orthorhombic AlIn2N3 (#36) | HSE06 hybrid DFT | electron complexity factor (HSE06) 0.9 | me* (HSE06, lightest direction) 0.18 m_e | me* (HSE06, heaviest direction) 0.19 m_e | smallest HSE06-calculated vertical energy difference between the electron band and the next band near the CB edge 2.54 eV | assured HSE06 conduction-band complexity factor 0.9 | assured HSE06 electron DOS effective mass 0.18 m_e
tetragonal AlIn2P3 (#119) | HSE06 hybrid DFT | electron complexity factor (HSE06) 1 | me* (HSE06, lightest direction) 0.16 m_e | me* (HSE06, heaviest direction) 0.26 m_e | smallest HSE06-calculated vertical energy difference between the electron band and the next band near the CB edge 0.35 eV | assured HSE06 conduction-band complexity factor 0.9 | assured HSE06 electron DOS effective mass 0.15 m_e
rhombohedral Ga2Mg3Se6 (#146) | HSE06 hybrid DFT | electron complexity factor (HSE06) 0.9 | me* (HSE06, lightest direction) 0.27 m_e | me* (HSE06, heaviest direction) 0.27 m_e | smallest HSE06-calculated vertical energy difference between the electron band and the next band near the CB edge 1.47 eV | assured HSE06 conduction-band complexity factor 0.9 | assured HSE06 electron DOS effective mass 0.26 m_e
monoclinic Be2P3SbSn2 (#5) | HSE06 hybrid DFT | electron complexity factor (HSE06) 2.4 | me* (HSE06, lightest direction) 0.27 m_e | me* (HSE06, heaviest direction) 2.83 m_e | smallest HSE06-calculated vertical energy difference between the electron band and the next band near the CB edge 0.12 eV | assured HSE06 conduction-band complexity factor 2.4 | assured HSE06 electron DOS effective mass 0.74 m_e
monoclinic P3Sr (#12) | HSE06 hybrid DFT | electron complexity factor (HSE06) 1.6 | me* (HSE06, lightest direction) 0.20 m_e | me* (HSE06, heaviest direction) 1.31 m_e | smallest HSE06-calculated vertical energy difference between the electron band and the next band near the CB edge 0.48 eV | assured HSE06 conduction-band complexity factor 1.6 | assured HSE06 electron DOS effective mass 0.54 m_e
monoclinic Ga4O8Sn (#12) | HSE06 hybrid DFT | electron complexity factor (HSE06) 1 | me* (HSE06, lightest direction) 0.27 m_e | me* (HSE06, heaviest direction) 0.32 m_e | smallest HSE06-calculated vertical energy difference between the electron band and the next band near the CB edge 2.95 eV | assured HSE06 conduction-band complexity factor 1 | assured HSE06 electron DOS effective mass 0.29 m_e
Ge3Te2Se (P3m1) | HSE06 hybrid DFT | electron complexity factor (HSE06) 6.1 | me* (HSE06, lightest direction) 0.11 m_e | me* (HSE06, heaviest direction) 0.30 m_e | smallest HSE06-calculated vertical energy difference between the electron band and the next band near the CB edge 0.26 eV | assured HSE06 conduction-band complexity factor 6.1 | assured HSE06 electron DOS effective mass 0.63 m_e
monoclinic AsBe2Ge2P3 (#5) | HSE06 hybrid DFT | electron complexity factor (HSE06) 1.7 | me* (HSE06, lightest direction) 0.34 m_e | me* (HSE06, heaviest direction) 0.72 m_e | smallest HSE06-calculated vertical energy difference between the electron band and the next band near the CB edge 0.02 eV | assured HSE06 conduction-band complexity factor 1.7 | assured HSE06 electron DOS effective mass 0.61 m_e